HSE06 hybrid DFT gives Ni2Ag2In5Bi in P3m1 (-1.5% biaxial strain in the (0001) plane) an average DOS within approximately ±0.2 eV of the Fermi level of 0.385 states/eV per atom and a mean biaxial stress (tension positive) of -1.558 GPa. DFT (PBEsol) gives Co2Ag2Ir3 in Cm an average volume per atom of 13.8 Å3/atom. rev-vdW-DF2 gives PbMgSe2 in Pmmn an average volume per atom of 29.0 Å3/atom. DFT (PBEsol) gives MgMnRu₄Ga₂ in P4/mmm, No. 123 a lattice parameter a of 4.214 Å, a c-axis lattice parameter of 6.040 Å, a crystal density of 9.644 g/cc, an average nearest-neighbor distance ⟨d_NN⟩ of 2.574 Å, a shortest Mg nearest-neighbour distance of 2.631 Å and a distance from magnesium to the furthest atom in its first coordination sphere of 2.631 Å. WC gives Cd₃Zn₂Se₂Te₃ in R3m, No. 160 (+4.5% [11̄00]/[0001] shear strain) a directionally averaged hole effective mass (harmonic mean) of 0.183 m_0. HSE06 hybrid DFT gives Ga₄Al₃InAs₆Sb₂ in Cm, No. 8 (uniaxial strain ∥ [100]: +2.4%, transverse dimensions constant) a calculated min. direct gap of 0.895 eV, a directionally averaged hole effective mass (harmonic mean) of 0.161 m_0, a ΔE vs. the undeformed cell of 5.789 meV/atom and a σ_uniaxial (tensile > 0) of 2.930 GPa. r2SCAN meta-GGA predicts that HfMo₃W₂N₆ in P3m1, No. 156 has an average DOS within approximately ±0.4 eV of the Fermi level of 0.381 states/eV per atom. CHGNet 0.3.0+D3(BJ) (machine-learned potential) predicts that W₂Mo₂S₂Te₅Se in Cm, No. 8 has an average volume per atom of 22.1 Å3/atom. HSE06 hybrid DFT predicts that CaLaInSn in Amm2, No. 38 has a minimum optical phonon frequency ω_min at the Γ point (imaginary modes negative) of 64.59 cm-1. HSE06 hybrid DFT gives NaCaIrH₆ in P4₂/mmc, No. 131 an enthalpy of formation of -0.63 eV per atom. r2SCAN meta-GGA predicts that NbPt₂Al₅ in I4/mmm, No. 139 has an average volume per atom of 15.3 Å3/atom. PBEsol+SOC gives MnPSe₄ in C2/m, No. 12 an average DOS within approximately ±0.2 eV of the Fermi level of 0.264 states/eV per atom, a largest on-site spin moment of 2.551 μ_B and a highest atom-resolved orbital moment m_L in absolute value of 0.032 μ_B. HSE06+BSE predicts that Cs₂NaInClF₅ in I4mm, No. 107 has a lowest direct exciton binding energy of 1.470 eV, a lowest bright exciton energy of 4.518 eV and a n(589 nm) with excitonic effects of 1.622. PET-OMAD-S (machine-learned potential) gives Ga₅NP₂As₂ in R3m, No. 160 a modulus of rigidity (Hill average) of 39.95 GPa, a polycrystalline Young's modulus (Hill) of 102.8 GPa, a C11 of 135.1 GPa, a C12 of 59.49 GPa, a C13 of 41.62 GPa and a C33 of 167.2 GPa. r2SCAN+SOC gives FeRhCu₂ in P4/mmm, No. 123 an average DOS within approximately ±0.2 eV of the Fermi level of 0.604 states/eV per atom, a largest on-site spin moment of 3.335 μ_B and a highest atom-resolved orbital moment m_L in absolute value of 0.057 μ_B. HSE06+D3 gives HgBrI in Cmc2₁, No. 36 (at 2 GPa) a volume change of -17.24 %. r2SCAN meta-GGA predicts that Na₂IrF₆ in P3̄1m, No. 162 (at 10 GPa) (remark: doubtful: the run may have ended in a false, metastable or unconverged electronic or spin state) has a lattice parameter a of 5.258 Å, a c-axis lattice parameter of 4.288 Å, a crystal density of 5.695 g/cc and a volume change of -13.53 %. HSE06 hybrid DFT gives Co₃Si in Cmcm, No. 63 (remark: doubtful: it relaxed to a cell whose proportions differ from the given one's by over 8%) an average DOS within approximately ±0.2 eV of the Fermi level of 0.149 states/eV per atom, a spin polarization near the Fermi level of 67.09 % and a largest on-site spin moment of 1.793 μ_B. PET-OMat-S (machine-learned potential) predicts that ScIrSi3 in I4mm has a bulk modulus B_0 of 128 GPa. In experiments on GeSe3 (amorphous), the optical gap is 2.12 eV (film, evaporated, annealed at 250 C, Tauc plot). HSE06 hybrid DFT predicts that GeSe₃ in P2₁/m, No. 11 has a calculated band gap E_g of 0.24 eV. PBEsol+DMFT predicts that CoOBr in Pmmn, No. 59 has a calculated band gap E_g of 0.00 eV. PET-OMAD-S+D3(BJ) (machine-learned potential) predicts that Al₅GaSb₅As in P1, No. 1 has a minimum optical phonon frequency ω_min at the Γ point (imaginary modes negative) of 56.08 cm-1. HSE06 hybrid DFT predicts that La2NiVO6 in R-3 (remark: not the ground state) has a net magnetization of 0.30 Bohr magnetons per atom. Experimentally, unstrained SiC (4H, P63mc) has a band gap of 3.2 eV (indirect). DD-r2SCANH gives 4H-SiC (+2.4% [11̄00]/[0001] shear strain) a calculated band gap E_g of 3.33 eV. r2SCAN meta-GGA predicts that AgPtCu₂ in P2/c, No. 13 ((001) biaxial strain, ε = +2%) has an average DOS within approximately ±0.2 eV of the Fermi level of 0.362 states/eV per atom, a ΔE vs. the undeformed cell of 8.667 meV/atom and a mean biaxial stress (tension positive) of 4.691 GPa. SevenNet-l3i5 (machine-learned potential) gives RuCoGe₂Si₂ in R3̄m, No. 166 a bulk modulus B_0 of 142 GPa. MACE-MPA-0 (machine-learned potential) gives V₄Mn in R3̄m, No. 166 a C44 of 84.21 GPa, a Hill-averaged Poisson ratio of 0.346, a longitudinal wave velocity of the polycrystalline aggregate of 6.657 km/s, a speed of sound (shear waves, polycrystal) of 3.229 km/s and an elastic Debye temperature θ_D of 462.4 K. SevenNet-0 (machine-learned potential) gives InB5P3As3 in Cm a minimum optical phonon frequency ω_min at the Γ point (imaginary modes negative) of 35.24 cm-1. DFT (PBEsol) predicts that Li7NbO6 in R3 (-1% biaxial strain in the (11-20) plane) has a calculated min. direct gap of 4.041 eV. HSE06+D3 predicts that CSe₂ in P4₂/mnm, No. 136 (+2.25% [110]/[001] shear strain) has an average nearest-neighbor distance ⟨d_NN⟩ of 1.686 Å, a shortest C nearest-neighbour distance of 1.686 Å and a distance from carbon to the furthest atom in its first coordination sphere of 1.686 Å. DFT-LDA predicts that ε-In₂S₃ (under uniaxial strain of -0.75% in the [0001] direction) (remark: doubtful: the gap is so narrow that the bands may be inverted) has a directionally averaged hole effective mass (harmonic mean) of 0.667 m_0. r2SCAN meta-GGA gives AsTe in Fm3̄m, No. 225 (under uniaxial strain of -0.5% in the [001] direction) an average volume per atom of 25.6 Å3/atom.